DFT results

## Na2SnBrI3 [I4mm], 1.5 GPa
r2SCANh results
calculated band gap: 1.33 eV

## MoPd2Ag [P4/mmm], 16 GPa
r2SCAN results
magnetic moment: 0.78 μB per atom

## NiPd5Si3 [I-4m2], uniaxial [100] strain of -1%
SevenNet-l3i5 (machine-learned potential) results
strain energy Es: 0.566 meV atom⁻¹
stress along the uniaxial loading direction (positive for tension): -1.169 GPa

## Zn2TiO4 [P4322], biaxially strained by -0.75% in the (001) plane
rigid-ion Morse (force field) results
strain energy Es: 0.853 meV atom⁻¹
half-trace of the in-plane stress tensor (compression negative): -1.696 GPa

## SiO2 [P6322]
PBEsol results
CBM effective mass: 0.57 mₑ
experimental value: SiO2 (amorphous): electron mass 0.5 m_e (film, tunnelling effective mass, thermally grown thin oxide, Fowler-Nordheim tunnelling)

## CrPt5 [Pm], uniaxial [010] strain of -1.2%
PBEsol results
D(E) averaged from about 0.4 eV below to about 0.4 eV above EF: 1.286 states/eV per atom
largest local magnetic moment (spin contribution): 2.408 μ_B
strain energy Es: 1.868 meV atom⁻¹
stress along the uniaxial loading direction (positive for tension): -3.355 GPa

## Pd2TeSeO6 [Cm]
HSE06 results
calculated band gap: 2.57 eV

## Na2BaBe2F8 [R-3m]
r2SCAN results
calculated band gap: 7.99 eV

## TiTaRe4 [F-43m]
sX-LDA results
D(E) averaged from about 0.2 eV below to about 0.2 eV above EF: 0.922 states/eV per atom

## SrCaHf2O6 [I-42m]
r2SCAN+rVV10 results
remark: doubtful: it includes the strain energy of another functional's geometry
E_form: -3.77 eV per atom

## TaW7 [Cmmm]
PET-MAD-S 1.6 (machine-learned potential) results
bulk elastic modulus: 222 GPa

## C4H10N4O2 [P21/c], +5.4% shear strain between [010] and [001]
r2SCAN+D3(BJ) results
CBM effective mass: 2.56 mₑ

## PdCoAuIn [Pmmm]
PET-OMat-S (machine-learned potential) results
remark: without LO-TO splitting
ω_max(Γ): 190 cm⁻¹

## Ba2Zn7Al [P-4m2]
SevenNet-0 (machine-learned potential) results
softest optical mode frequency at q = 0 (negative if unstable): 33.69 cm⁻¹

## TaRh [P4/mmm]
BEEF-vdW results
calculated band gap: 0.00 eV
experimental value: TaRh (phase not stated): band gap 0 eV (a metal, no gap)

## PtV2Te6 [C2/m]
r2SCAN results
remark: doubtful: it includes the strain energy of another functional's geometry
E_form: -0.38 eV per atom

## ZrTeFI [P1]
rVV10 results
bulk elastic modulus: 36 GPa

## Pb4CdTe5 [Immm]
HSE06 results
calculated direct band gap: 1.327 eV

## Lu5TiZn6 [Immm]
PBEsol results
longitudinal wave velocity of the polycrystalline aggregate: 3.761 km s⁻¹
vt (polycrystal): 2.073 km s⁻¹
Debye temperature ΘD from the average sound velocity: 256.9 K

## Au4Zn [I4/mmm]
MACE-MPA-0 (machine-learned potential) results
Hill-averaged shear modulus GH: 15.73 GPa
Hill Young's modulus EH: 45.28 GPa
elastic stiffness c11: 137.4 GPa
elastic stiffness c12: 111.5 GPa
elastic stiffness c13: 122.5 GPa
elastic stiffness c33: 135.7 GPa

## TiFeO3 [R-3c]
LDA results
remark: not the ground state
D(E) averaged from about 0.2 eV below to about 0.2 eV above EF: 0.949 states/eV per atom
spin polarization ratio near the Fermi energy: -66.08 %
largest local magnetic moment (spin contribution): 3.335 μ_B
experimental value: TiFeO3 (R-3): ordered moment 4 μB (for Fe, approximate, neutron diffraction)

## La2Rh4FeSb3 [P-4m2], constrained to the La2Rh4FeAs3 lattice
PET-OMat-S (machine-learned potential) results
elastic stiffness c44: 61.18 GPa
VRH Poisson's ratio: 0.385
longitudinal wave velocity of the polycrystalline aggregate: 5.215 km s⁻¹
vt (polycrystal): 2.257 km s⁻¹
Debye temperature ΘD from the average sound velocity: 287.2 K

## TaFeGa5 [P4/mmm], biaxially strained by -0.75% in the (001) plane
LDA results
strain energy Es: 0.858 meV atom⁻¹
half-trace of the in-plane stress tensor (compression negative): -1.493 GPa

## Co3AgPd2Sb6 [R-3]
PBEsol results
cell volume per atom: 18.5 Å³/atom

## CH6BF4N3 [R3m]
HSE06+BSE results
binding energy of the lowest Q = 0 exciton: 2.103 eV
optical gap (lowest bright exciton): 5.384 eV
n at 589 nm including e–h interaction: 1.543

## BaRhPO6 [P-31c]
MS0 results
remark: doubtful: it includes the strain energy of another functional's geometry
E_form: -1.90 eV per atom

## Ag3Cu5 [Cm]
r2SCAN results
average Cu-site bond length (12 nearest neighbors): 2.661 Å

## HfSn2S4Se2 [C2/m]
LDA results
remark: doubtful: it includes the strain energy of another functional's geometry
E_form: -0.80 eV per atom

## C16H12Se2 [P21]
LDA results
calculated band gap: 2.38 eV

## InPbBi [Pnma]
r2SCAN results
crystallographic density Dx: 9.657 g/cc
average nearest-neighbor distance: 3.268 Å
unit cell dimension a: 9.226 Å
lattice constant b: 3.470 Å
lattice constant c: 11.41 Å
average Pb-site bond length (10 nearest neighbors): 3.477 Å

## Y3Te2Se2 [C2/m]
LDA results
remark: doubtful: it includes the strain energy of another functional's geometry
E_form: -1.69 eV per atom

## Ca2Ir3Pb [R-3m]
WC results
remark: doubtful: it includes the strain energy of another functional's geometry
E_form: -0.25 eV per atom